[r2SCAN+rVV10, for the best-conducting or the mean polarisation] WC-type MoN [P-6m2] (remark: above a zero of ε1 at 2.62 eV that is too damped to count): lowest plasmon energy for the electric field along the most conductive direction or averaged over directions = 13.70 eV
[r2SCAN, for the best-conducting or the mean polarisation] MnSb3Sn2Te2 [R-3m] (remark: above a zero of ε1 at 0.64 eV that is too damped to count): lowest plasmon energy for the electric field along the most conductive direction or averaged over directions = 15.21 eV
[r2SCAN+rVV10, for the best-conducting or the mean polarisation] As2Cu2Ge3Te2 [Imm2] (remark: above a zero of ε1 at 0.54 eV that is too damped to count): lowest plasmon energy for the electric field along the most conductive direction or averaged over directions = 16.71 eV
[r2SCAN, for the best-conducting or the mean polarisation] PdAl3O6H2 [P-3m1] (remark: above a zero of ε1 at 1.62 eV that is too damped to count): lowest plasmon energy for the electric field along the most conductive direction or averaged over directions = 23.47 eV
[r2SCAN, for the best-conducting or the mean polarisation] Li2MgHf6Zr3N12 [P-3m1]: lowest plasmon energy for the electric field along the most conductive direction or averaged over directions = 1.99 eV
[r2SCAN+rVV10, for the best-conducting or the mean polarisation] calcium hafnium sulfide (CaHf3S6) [C2/m]: lowest plasmon energy for the electric field along the most conductive direction or averaged over directions = 1.69 eV
[r2SCAN+rVV10, for the best-conducting or the mean polarisation] Ba3La2Ge2Se4 [R-3m] (remark: above a zero of ε1 at 1.30 eV that is too damped to count): lowest plasmon energy for the electric field along the most conductive direction or averaged over directions = 11.49 eV
[r2SCAN, for the best-conducting or the mean polarisation] Zr4Mo [C2/m]: lowest plasmon energy for the electric field along the most conductive direction or averaged over directions = 11.19 eV
[r2SCAN+rVV10, for the best-conducting or the mean polarisation] NdHf3S6 [I41/amd]: lowest plasmon energy for the electric field along the most conductive direction or averaged over directions = 1.85 eV
[r2SCAN+rVV10, for the best-conducting or the mean polarisation] NaBi3Se4 [Pm-3m]: lowest plasmon energy for the electric field along the most conductive direction or averaged over directions = 1.75 eV
[r2SCAN, for the best-conducting or the mean polarisation] Lu4S11Sc9Si2 [P-1], wavelength: 555, thickness: 200: lowest plasmon energy for the electric field along the most conductive direction or averaged over directions = 1.89 eV
[r2SCAN, for the best-conducting or the mean polarisation] lithium nickel sulfide (Li3NiS8) [R-3] (remark: above a zero of ε1 at 1.11 eV that is too damped to count): lowest plasmon energy for the electric field along the most conductive direction or averaged over directions = 20.74 eV
[r2SCAN, for the best-conducting or the mean polarisation] CHf6Li2N6O [Fm-3m]: lowest plasmon energy for the electric field along the most conductive direction or averaged over directions = 1.77 eV
[r2SCAN, for the best-conducting or the mean polarisation] TiCrTc2 [Fm-3m] (remark: above a zero of ε1 at 0.32 eV that is too damped to count): lowest plasmon energy for the electric field along the most conductive direction or averaged over directions = 11.19 eV
[r2SCAN, for the best-conducting or the mean polarisation] CuAu3Ga4Al4 intermetallic [P-43m] (remark: above a zero of ε1 at 2.06 eV that is too damped to count): lowest plasmon energy for the electric field along the most conductive direction or averaged over directions = 15.13 eV
[r2SCAN, for the best-conducting or the mean polarisation] yttrium zirconium nitride (YZrN2) [Fd-3m]: lowest plasmon energy for the electric field along the most conductive direction or averaged over directions = 2.39 eV